Calculated properties

When AgHg$_{2}$GaSe$_{4}$ in I$\bar{4}$2m, No. 121 is calculated with r²SCAN, the shear modulus of elasticity is 15 GPa and the Young's modulus (Y) is 42 GPa.
When a neutral N vacancy in Hf4AlC2N in P63mc (N-rich) is calculated with r²SCAN, the energy of formation is 3.74 eV.
When TaRhGa in P6$_{3}$/mmc, No. 194 is calculated with r²SCAN, the shear modulus of elasticity is 56 GPa and the Young's modulus (Y) is 155 GPa.
When Tb(SeO$_{3}$)I in Pnma, No. 62 is calculated with r2SCAN+rVV10, the shear modulus of elasticity is 18 GPa and the Young's modulus (Y) is 48 GPa.